Within HSE06, trigonal Ge1 O6 Sn1 Ti1 in P312 (remark: without LO-TO splitting) is found to have a top zone-centre optical mode of 755 cm-1.